Simulation summary

HSE06+D3 predicts that rhombohedral CdGe2O2N2 (space group R-3m) has a net moment of 0.0 μB per atom.
r2SCAN gives orthorhombic GaTi3O (space group Cmcm) a resistivity at 300 K of a square wire 8 nm wide in r2SCAN, with any correction for spin-orbit coupling of 31.9 μΩ cm, a Drude lifetime of the electrons at 300 K in r2SCAN, with any correction for spin-orbit coupling of 8.4 fs, a phonon-limited resistivity at 77 K by Ziman's formula of 5.90 μΩ cm, a plasma energy in r2SCAN, with any correction for spin-orbit coupling of 3.26 eV, a rise of the phonon-limited resistivity with temperature at 300 K in r2SCAN, with any correction for spin-orbit coupling of 0.396 % per K and a ratio of the highest to the lowest resistivity by direction in r2SCAN, with any correction for spin-orbit coupling of 5.35.
r2SCAN+rVV10 gives orthorhombic PtSiS (space group Pbca) a density of 8.58 g/cm³, an energy above competing phases of 9 meV/atom and a cohesive energy of 5.50 eV/atom.
r2SCAN predicts that the (111) face of cubic Zn3Zr3N (space group Fd-3m) has a surface energy of 1.8 J/m².
r2SCAN+rVV10 predicts that the (130) face of monoclinic SOF2 (space group Cm) (remark: perhaps lowered by a distortion) has a surface energy of 0.1 J/m².
r2SCAN gives the (10-11) surface of Sc4Hf2Tc3Al3 (space group P-3m1) a work function of 3.7 eV.
r2SCAN+rVV10 predicts that the (011) face of monoclinic InK5Se4 (space group P2_1/m) has a surface energy of 0.3 J/m².
r2SCAN+rVV10 gives the (10-11) face of trigonal SnAg2 (space group P-3m1) a work function of 4.2 eV.
HSE06+D3 gives trigonal MgMo2OHTe4Cl (space group P3m1) an energy of formation of -1.0 eV per atom.
r2SCAN predicts that TiPd5Au2 (space group P4/mmm) has an energy of formation of -0.4 eV per atom.
r2SCAN predicts that monoclinic Mg2Si3O8 (space group C2/m) has a volume of 9 Å³ per atom.
r2SCAN predicts that trigonal CoCdTb11Ge8Si3O40F2 (space group P-3m1) has a volume of 11 Å³ per atom.
r2SCAN gives DyCuZnSi2 (space group I-4m2) a shear modulus of 57 GPa and a Young's modulus of 147 GPa.
r2SCAN+rVV10 predicts that orthorhombic Bi2Ga2NaKSb6 (space group Pmn2_1) (temperature: 300) has a lattice thermal conductivity along c at 300 K by the Boltzmann equation in r2SCAN of 0.41 W/(m K).
an independent-particle absorption spectrum (r2SCAN, shifted to HSE06's gap) gives monoclinic Sn5AlYCa2Sr3O18 (space group P2_1/m) (gap: HSE06, wavelength: 589, thickness: 500) a computed height of the onset of absorption above the band gap of 0.26 eV, a refractive index at 589 nm of 1.95 and a birefringence at 589 nm of 0.062.
r2SCAN predicts that rhombohedral TiZrC2 (space group R-3m) has a phonon-limited resistivity at 300 K along the best direction in r2SCAN of 15.01 μΩ cm, a ratio of the highest to the lowest resistivity by direction in r2SCAN of 1.14, a phonon-limited resistivity at 77 K by Ziman's formula in r2SCAN of 0.77 μΩ cm, a rise of the phonon-limited resistivity with temperature at 300 K of 0.515 % per K, a Drude lifetime of the electrons at 300 K in r2SCAN of 23.5 fs and a plasma energy in r2SCAN of 3.57 eV.
r2SCAN predicts that the (001) surface of Ti5Ge2N8 (space group Cmmm) has a surface energy of 1.3 J/m².
r2SCAN gives orthorhombic AlGa18InN20 (space group Pmm2) a shear modulus of 109 GPa and a Young's modulus of 276 GPa.
r2SCAN+rVV10 gives Cs3VTe4 (space group Cmc21) a density of 4.37 g/cm³, an energy above competing phases of 53 meV/atom and a cohesive energy of 3.10 eV/atom.
Boltzmann equation in r2SCAN+U predicts that orthorhombic Tl2Ti2GeMoO10 (space group Pna2_1) (temperature: 300) has a mean width of the phonons, as a share of their frequency, in r2SCAN+U at 300 K of 5.2 % and a share of the lattice thermal conductivity that is tunnelling between modes in r2SCAN+U at 300 K of 72 %.
rev-vdW-DF2 predicts that SiS2 (space group R3m) has a density of 2.86 g/cm³ and a states at Fermi level of 0.045 per eV per atom. Measurements on SiS2 (orthorhombic, Ibam) find a density of 2.02 g/cm³.
r2SCAN+rVV10 predicts that triclinic Ga3N2O2F11 (space group P-1) has a density of 3.58 g/cm³, an energy above competing phases of 2 meV/atom and a cohesive energy of 4.03 eV/atom.
r2SCAN+U gives triclinic FeVO4 (space group P-1) a net moment of 0.0 μB per atom.
r2SCAN+rVV10 predicts that Cs2W3Mo3Se6 (space group P-6) has a shear modulus of 21 GPa and a Young's modulus of 52 GPa.
HSE06 predicts that BeSi2CN2 (space group I-4m2) has an energy of formation of -0.9 eV per atom.
PBEsol gives hexagonal YCaSi4 (space group P6/mmm) an energy of formation of -0.5 eV per atom.
r2SCAN+rVV10 gives tetragonal ZnCdMgAs2 (space group I4_1/acd) a shear modulus of 24 GPa and a Young's modulus of 64 GPa.
r2SCAN+rVV10 predicts that orthorhombic Sb2S5 (space group Ama2) has a net moment of 0.0 μB per atom.
r2SCAN predicts that tetragonal MoBa2O4 (space group I4/mmm) has a shear modulus of 59 GPa and a Young's modulus of 154 GPa.
r2SCAN predicts that the (001) face of tetragonal Ti2LuLaO5S2 (space group I4mm) has a surface energy of 0.3 J/m².
PBEsol, quasi-harmonic to first order predicts that hexagonal Os3W (space group P6_3/mmc) has a mean linear thermal expansion at 300 K by PBEsol of 5.1 10⁻⁶/K, a mean linear thermal expansion from 300 to 1000 K by PBEsol of 5.3 10⁻⁶/K, a mean Grüneisen parameter at 300 K by PBEsol of 2.15 and a thermal pressure coefficient at 300 K by PBEsol of 6.04 MPa/K.
r2SCAN+U predicts that NaGdTiMoO6 (space group P21) (remark: the magnetic order is undecided) has a largest atomic moment of 6.85 μB, a magnetisation of 0.00 T and a lead of parallel spins over the best other order of -9 meV per magnetic atom.